Computed values

formula	space group	case	theory	density of states within about 0.4 eV of the Fermi level [states/eV per atom]	spin polarisation near the Fermi level [%]	net spin moment of the cell [μB]	largest spin moment on one atom [μB]
CuMnZrS4	No. 74	neutral V_Zr, 28-atom cell	GAM	0.430	70.48	12.01	3.789